First-principles data

| Compound | Case | Functional | Remark | Energy of dissociation at 0 K [eV] |
|---|---|---|---|---|
| gas-phase dissociation InMe(hfac)⁻ → InMe + hfac⁻ | hfac: hexafluoroacetylacetonato | ωB97M-V//ωB97X-D3(BJ) | not checked against measurements | 1.04 |
| the gas-phase dissociation TiCp⁺ → Ti⁺ + Cp | - | ωB97M-V//ωB97X-D3(BJ) | not checked against measurements; unsure, as CCSD(T) disagrees | 4.57 |